Computed values

crystal; space group; case; functional; remark; total energy with respect to the Cm configuration with 82% unlike-atom pairs [meV atom⁻¹]
YSO; P1; Cm-type order, 64% pairs of dissimilar atoms; r2SCAN; doubtful: it includes the strain energy of another functional's geometry; 46.78